DFT results

crystal & space group & case & method & remark & distance from the Ce atom to its nearest neighbour, F (charge -1) [Å] & displacement of the Ce atom from the lattice site (charge -1) [Å] & distance from the Ce atom to its nearest neighbour, F (charge -2) [Å] & displacement of the Ce atom from the lattice site (charge -2) [Å] \\
\hline
rutile MgF2 & P42/mnm & Ce on Mg's site & DD-RSH-CAM & this charge state isn't settled & 2.25 & 0.38 & 2.28 & 0.41 \\